We ran HSE06 hybrid DFT on the (101) surface of Hf5MoRu4 [P4/mmm] (9.5 Å film) and found that its density of states within about 0.2 eV of the Fermi energy is 0.372 states/eV per atom.